First-principles data

Calculations on C₁₄H₁₅N₅O₄ (space group P1̄, No. 2) with r2SCAN+rVV10 yield an electron mass (along a) of 6.5 m_e.
Calculations on HBr phase III with r2SCAN+rVV10 yield an electron mass (along c) of 0.35 m_e, an electron mass (along b) of 0.38 m_e and an electron mass (along a) of 0.57 m_e.
Calculations on Ag₂Cr₂VS₆ (space group C2/m, No. 12) with DFT (r2SCAN) yield an electron mass (at 27° from [10−1]) of 3.3 m_e, an electron mass (at 18° from [101]) of 3.6 m_e and an electron mass (along b) of 5.9 m_e.
Calculations on Li2NiP2S6 (space group P312) with DFT (r2SCAN) yield an electron mass (in the ab plane) of 12 m_e.
With r2SCAN+U+rVV10, we obtain for NaMnInCl₄ (space group P2₁/m, No. 11) an electron mass (at 6° from the normal to the ab plane) of 0.90 m_e, an electron mass (along b) of 1.1 m_e and an electron mass (at 6° from a) of 2.5 m_e.
With DFT (r2SCAN), we obtain for Cd₂ZnTeO₆ (space group R3, No. 146) an electron mass (in the ab plane) of 0.22 m_e and an electron mass (along c) of 0.23 m_e.
Calculations on CrSnIrO6 (space group P42nm) with r2SCAN+U yield an electron mass (in the ab plane) of 1.1 m_e and an electron mass (along c) of 4.6 m_e.
Calculations on C12H10Br3N2Sb (space group P-1) with r2SCAN+rVV10 yield an electron mass (at 10° from b) of 2.7 m_e, an electron mass (at 14° from the normal to the bc plane) of 4.6 m_e and an electron mass (at 5° from the normal to the ab plane) of 12 m_e.
Calculations on Na₂Np₂O₇ (space group P2₁/c, No. 14) with DFT (r2SCAN) yield an electron mass (along b) of 1.1 m_e and an electron mass (along c) of 1.3 m_e.
Calculations on Na₃PtIn₃O₈ (space group R3̄m, No. 166) with DFT (r2SCAN) yield an electron mass (in the ab plane) of 0.37 m_e and an electron mass (along c) of 0.44 m_e.
Calculations on 9R-BaRuO₃ (space group R3̄m, No. 166) with DFT (r2SCAN) yield an electron mass (in the ab plane) of 6.3 m_e and an electron mass (along c) of 6.1 m_e.
Calculations on C10H8N6 (space group P21) with r2SCAN+rVV10 yield an electron mass (along b) of 1.5 m_e, an electron mass (at 5° from the normal to the bc plane) of 2.5 m_e and an electron mass (at 5° from c) of 6.3 m_e.